Compound & Case & Theory & Remark & ²H NMR quadrupolar coupling parameter C_Q [MHz] & Electric field gradient asymmetry parameter \\
\hline
InGaZnO$_{4}$ (amorphous, low density, 5.53 g/cm³) & H atom (neighbours In at 1.81 Å (which has 5 O), In at 2.04 Å (5 O); nearest O at 2.44 and 2.50 Å) at interstitial H (charge -1; as H on metal; nearest metals In at 1.8 Å, In at 2.0 Å, In at 3.3 Å, Zn at 3.4 Å and Ga at 3.4 Å) & HSE06 on r²SCAN geometries & such values missed their lab check, which had only other elements; a learned potential made the glass; usually not the lowest form at this charge & 0.050 & 0.45 \\